DFT results

Calculations on Mn₂Sn₂O₅ [P6₃/mmc] with r2SCAN+U+rVV10 yield a net magnetic moment μ of 0.00 Bohr magnetons per atom.

With r2SCAN+rVV10, we obtain for CoGaTaS₅ [C2/m] a net magnetic moment μ of 0.00 Bohr magnetons per atom.

Calculations on Ni2MnTiO6 [R3] with r2SCAN+U yield a net magnetic moment μ of 0.10 Bohr magnetons per atom.

Calculations on GaHfN [P3m1] with r²SCAN yield a net magnetic moment μ of 0.00 Bohr magnetons per atom.

Calculations on SnNb₂O₇ [Cm] with r2SCAN+rVV10 yield a net magnetic moment μ of 0.00 Bohr magnetons per atom.

With r²SCAN, we obtain for Ca₃TeSe₂ [P2₁/m] a net magnetic moment μ of 0.00 Bohr magnetons per atom.

With r²SCAN, we obtain for Pd₃B₂ [Pnnm] a net magnetic moment μ of 0.00 Bohr magnetons per atom.

Calculations on BiSbSe₄ [P1] with r2SCAN+rVV10 yield a net magnetic moment μ of 0.00 Bohr magnetons per atom.

With r2SCAN+rVV10, we obtain for Al₂TeSe [P6₃mc] a net magnetic moment μ of 0.00 Bohr magnetons per atom.

Calculations on Cs₂CeF₆ [C2/c] with r2SCAN+rVV10 yield a net magnetic moment μ of 0.00 Bohr magnetons per atom.

Calculations on ScGe₃As₅ [P2₁/m] with r2SCAN+rVV10 yield a net magnetic moment μ of 0.00 Bohr magnetons per atom.

With r²SCAN, we obtain for Li₂Zn₃P₂H₂ [Pmm2] a net magnetic moment μ of 0.00 Bohr magnetons per atom.

Calculations on Ti₂IrO₆ [P2₁/c] with r2SCAN+U yield a net magnetic moment μ of 0.00 Bohr magnetons per atom.

Calculations on ScTi₃Sb₄ [C2/m] with r2SCAN+rVV10 (remark: the magnetic order is undecided) yield a net magnetic moment μ of 0.00 Bohr magnetons per atom.

With r²SCAN, we obtain for CaNi₂SiH [Cmcm] a net magnetic moment μ of 0.00 Bohr magnetons per atom.

Calculations on Li₃NbO₃ [R-3] with r²SCAN yield a net magnetic moment μ of 0.05 Bohr magnetons per atom.

Calculations on YPdPt₆Al₄ [I4/mmm] with r²SCAN yield a net magnetic moment μ of 0.00 Bohr magnetons per atom.

Calculations on MgBO2F [P21/c] with r²SCAN yield a net magnetic moment μ of 0.00 Bohr magnetons per atom.

Calculations on TiMnB4 [Pbam] with r²SCAN (remark: the magnetic order is undecided) yield a net magnetic moment μ of 0.00 Bohr magnetons per atom.

Calculations on Cu₃HfO₅ [C2] with r²SCAN yield a net magnetic moment μ of 0.00 Bohr magnetons per atom.

With r²SCAN, we obtain for NaPdZn [P4/mmm] a net magnetic moment μ of 0.00 Bohr magnetons per atom.

Calculations on LiMg3BiTe2 [Pmn21] with r2SCAN+rVV10 yield a net magnetic moment μ of 0.00 Bohr magnetons per atom.

Calculations on Mn₂WO₆ [Cm] with r2SCAN+U (remark: the magnetic order is undecided) yield a net magnetic moment μ of 0.89 Bohr magnetons per atom.

Calculations on MgCdSi [P6₃mc] with r²SCAN yield a net magnetic moment μ of 0.00 Bohr magnetons per atom.

With r²SCAN, we obtain for Ba₂CuTe₃ [Cmcm] a net magnetic moment μ of 0.00 Bohr magnetons per atom.

With r²SCAN, we obtain for BaMnTaN₃ [Cc] a net magnetic moment μ of 0.00 Bohr magnetons per atom.

With r²SCAN, we obtain for Ga₃O₄ [R-3m] a net magnetic moment μ of 0.00 Bohr magnetons per atom.

Calculations on Si₄C₄HCl [P3m1] with r²SCAN yield a net magnetic moment μ of 0.00 Bohr magnetons per atom.

With r2SCANh, we obtain for Dy3SbO3 [C2/m] (remark: 4f moments left out) a net magnetic moment μ of 0.00 Bohr magnetons per atom.

With r2SCAN+U, we obtain for BaNi2HfO6 [P1] (remark: the magnetic order is undecided) a net magnetic moment μ of 0.05 Bohr magnetons per atom.

With r2SCAN+rVV10, we obtain for InOF [Pmmn] a net magnetic moment μ of 0.00 Bohr magnetons per atom.

Calculations on hexagonal tungsten bronze-type AlF₃ with r²SCAN yield a net magnetic moment μ of 0.00 Bohr magnetons per atom.